Computed values

Compound & Case & Method & Remark & Result \\
\hline
reaction Ru(tmm)* + O* → Ru(CH2C(CH)CH2)* + OH* on Ru(0001) & tmm: trimethylenemethane & harmonic transition-state theory on r2SCAN+rVV10//rev-vdW-DF2 & the same calculation in rev-vdW-DF2 missed its lab check on barriers & common logarithm of the rate constant of the forward reaction in s⁻¹ per site, at 200 °C and unit coverages -4.1; common logarithm of the rate constant of the forward reaction in s⁻¹ per site, at 300 °C and unit coverages -1.1; common logarithm of the rate constant of the forward reaction in s⁻¹ per site, at 400 °C and unit coverages 1.0; log10(k$_{rev}$/s⁻¹) at 300 °C, per site at unit coverages 2.8 \\
C$_{6}$H$_{6}$(ad) → cyclo-CCHCHCHCHCH(ad) + H(ad) on molybdenum (110) & - & harmonic transition-state theory on optB88-vdW//rev-vdW-DF2 & the same calculation in rev-vdW-DF2 missed its lab check on barriers & 200 °C forward rate constant, log10(k/s⁻¹) 5.2; 300 °C forward rate constant, log10(k/s⁻¹) 6.7; 400 °C forward rate constant, log10(k/s⁻¹) 7.7; log10(k$_{rev}$/s⁻¹) at 300 °C, per site at unit coverages 7.8; log10 of the reactive uptake coefficient per gas-surface collision at T = 300 °C 0.0 \\